First-principles data

aqueous-phase [Ir(NO3)(H2O)5]2+, octahedral, singlet, ligand bound by 1 O; ligand, in any protonation state: nitrate / ωB97M-V/SMD//B3LYP-D4 with no outer waters / intrinsic atomic orbital charge on Ir 1.40 e / intrinsic atomic orbital charge on the NO3 ligand -0.66 e / mean intrinsic atomic orbital charge per water ligand 0.25 e / intrinsic atomic orbital charge on the most positive H 0.456 e
[Ir(NH3)3(H2O)3]⁴⁺(aq), spin-1/2 octahedral complex / ωB97M-V/SMD//B3LYP-D4 with no outer waters / intrinsic atomic orbital charge on Ir 1.68 e / mean intrinsic atomic orbital charge per ammonia ligand 0.46 e / mean intrinsic atomic orbital charge per water ligand 0.32 e / intrinsic atomic orbital charge on the most positive H 0.482 e / spin population on Ir 0.85